Computed values

When the band of the scissor of SiH2 bonded to C and Si (mixed with the antisymmetric deformation of SiH3 bonded to Si; one mode per cell) at the reacting site after the step Si2H6(g) → Si2H5* + H* (at the two atoms of one dimer (bare Si and bare C)) on Si(001)-2×1 surface without adsorbates (supercell cross-section 2.4 nm²) is calculated with r²SCAN+rVV10 (remark: not checked against measurements; this method's intensities are noisy on Si and Ge, and weak ones by twofold or more; the product may have lower forms), the per-cell infrared absorption intensity for light polarized normal to the surface is 1.1 km/mol.

We ran PBEsol on the band of the bend of OH bonded to Si (mixed with the motion of the slab's own bonds; Si-O stretch of OH bonded to Si; 2 modes per cell) at the reacting site before the step O-H* + RuCp2 → O-Ru(C5H5)* + CpH on (101)-oriented alpha-cristobalite SiO2 with 4.9 Q3 Si-OH surface sites per nm² (supercell cross-section 1.6 nm²) (remark: not checked against measurements) and found that its per-cell infrared absorption intensity for light polarized normal to the surface is 11 km/mol.